According to r2SCAN ΔSCF, an O atom (neighbours Zn at 1.94 Å (which has 3 O), Zn at 1.97 Å (4 O), Zn at 1.99 Å (4 O), Zn at 2.00 Å (4 O); 3.18 Å from the defect) at an O vacancy (charge 0; the missing O was bonded to 1 In, 1 Ga and 2 Zn; nearest metals Ga at 1.8 Å, Zn at 1.9 Å, Zn at 2.4 Å, In at 2.5 Å and In at 3.4 Å) in amorphous In-Ga-Zn oxide (In:Ga:Zn = 3:1:2) (remark: not checked against measurements; a learned potential made the glass) has an O 1s core-level binding energy shift relative to the O average in the defect-free film of 0.24 eV.

According to LAK on r2SCAN geometries, an O atom (bonded to 4 Zn; 3.02 Å from the defect) at an O vacancy (charge 0; the missing O was bonded to 1 In and 4 Zn; nearest metals Zn at 1.7 Å, Zn at 1.7 Å, In at 2.3 Å, Zn at 2.3 Å and Zn at 2.4 Å) in amorphous ternary oxide containing indium and zinc in a mole ratio of 1 to 5 (remark: such values missed their lab check; a learned potential made the glass; it may ionize in a larger cell) has a ¹⁷O NMR quadrupolar coupling parameter C_Q of 2.97 MHz.